Calculated properties

r2SCAN+rVV10 gives AgCuS(010) [Cmcm] with a CuS2(100) [Pa-3] overlayer a shortest distance across of 2.18 Å and an interface dipole of -0.17 eV.

r2SCAN+rVV10 gives a stack of two Co(OH)2 monolayers (remark: this method failed a lab check: normal stiffness) a normal stiffness of 175.8 GPa/nm.

r2SCAN+rVV10 predicts that a film of Cu(001) on GaPO4(01−12) (berlinite type) has a spacing of 1.54 Å.

r2SCAN+rVV10 with HSE06 band edges gives 1L-GaS/1L-PbFI (remark: this method failed a lab check: barrier for holes) a hole barrier from the lower sheet into the upper of -0.111 eV.

r2SCAN+rVV10 predicts that TiN(100) [Fm-3m] with a Cd(0001) [P63/mmc] overlayer has a work of separation of 0.91 J/m², a shortest distance across of 2.69 Å and a contact potential of 1.05 eV.

r2SCAN+rVV10 predicts that 6H SiC(0001)B with a GaS(0001) [P63/mmc] overlayer has a work of separation of 0.51 J/m², a shortest distance across of 2.36 Å and an interface dipole of -0.77 eV.

r2SCAN with HSE06 band edges gives Nb on CdTe(110) (remark: this method failed a lab check: a barrier's change between two contacts on one III–V crystal; this method failed a lab check: a barrier's change between two nitrides or other such compounds on Si or Ge) an electron barrier of -0.18 eV and a hole barrier of 1.42 eV.

r2SCAN+rVV10 gives Al(110) [Fm-3m] with a RhTe(10-10) [P63/mmc] overlayer a work of separation of 1.61 J/m², a shortest distance across of 2.46 Å and a contact potential of 0.59 eV.

DFT-HSE06 gives scandium substitution for titanium at the Ti5Si3(10-11)/Si(001) interface (1.69×10¹⁴ per cm²) (remark: the contact is strongly strained; an idealized interface; the same calculation in r2SCAN failed its lab check) a segregation energy (from the interior of Ti5Si3) of -0.73 eV.

r2SCAN with HSE06 band edges gives the WNi4/AlN(000-1) interface (remark: this method failed its lab check) an electron barrier of 2.92 eV and a hole barrier of 2.69 eV.

r2SCAN with HSE06 band edges predicts that the Pt5Ga3/AlGaN2(0001) interface (remark: this method failed its lab check) has an electron barrier of 1.96 eV and a hole barrier of 2.22 eV.

r2SCAN+rVV10 predicts that Fm-3m DyH2(111) on P-3m1 Ge2Sb2Te5(0001) (remark: this method failed a lab check: work of separation) has a work of separation of 0.92 J/m².

r2SCAN with hybrid band edges gives the amorphous Al0.6Sm0.4O1.5/GaN interface (remark: a learned potential made the glass; this method failed a lab check: barrier for electrons; 4f levels left out) an electron barrier of 2.006 eV.

r2SCAN+rVV10 predicts that Ga2O3(01-12) [R-3c] with an Ar(100) [Fm-3m] overlayer has a work of separation of 0.19 J/m², a shortest distance across of 3.14 Å and an interface dipole of -0.33 eV.

r2SCAN with HSE06 band edges gives the TaN/BAs(110) interface (remark: this method failed a lab check: a barrier's change between two contacts on one III–V crystal; this method failed a lab check: a barrier's change between two nitrides or other such compounds on Si or Ge) an electron barrier of 1.68 eV and a hole barrier of 0.08 eV.

r2SCAN+rVV10 with HSE06 band edges gives 1L-ZrS3 in contact with TiN(110) (remark: the sheet didn't stay whole; this method failed a lab check: a barrier's change between two contacts, against spectra) an electron barrier of 0.332 eV and a hole barrier of 1.691 eV.